Calculated properties

| crystal | case | method | remark | result |
|---|---|---|---|---|
| amorphous InGaZnO4 of low density (5.53 g/cm³) | Ga atom (bonded to 4 O; 4.00 Å from the defect) at interstitial H (charge +1; as a hydroxyl; nearest metals Ga at 2.3 Å, In at 2.8 Å, In at 2.9 Å, In at 3.2 Å and In at 3.3 Å) | LAK on r2SCAN geometries | such values missed their lab check; a learned potential made the glass | quadrupole coupling C_Q of ⁷¹Ga 18.0 MHz |
| amorphous In-Ga-Zn oxide (In:Ga:Zn = 1:3:2) | Ga atom (neighbours O at 1.81, 1.82 and 1.84 Å; H at 1.69 Å; nearest metal Ga at 2.99 Å; 1.69 Å from the defect) at an O vacancy holding one H (charge +1; as H on metal; the missing O was bonded to 3 Ga; nearest metals Ga at 1.7 Å, Ga at 1.9 Å, Ga at 2.0 Å, Zn at 3.5 Å and Zn at 3.5 Å) | HSE06 on r2SCAN geometries | such values missed their lab check; a learned potential made the glass | quadrupole coupling C_Q of ⁷¹Ga 23.5 MHz; field-gradient asymmetry η 0.64 |
| am-Ga$_2$O$_3$ | Ga atom (bonded to 6 O; to 5 O without the defect; 3.41 Å from the defect) at an O vacancy holding one H (charge +1; as H on metal; the missing O was bonded to 3 Ga; nearest metals Ga at 1.7 Å, Ga at 1.8 Å, Ga at 2.4 Å, Ga at 3.0 Å and Ga at 3.1 Å) | HSE06 on r2SCAN geometries | such values missed their lab check; a learned potential made the glass; includes a lasting rearrangement of the glass | quadrupole coupling C_Q of ⁷¹Ga 15.1 MHz |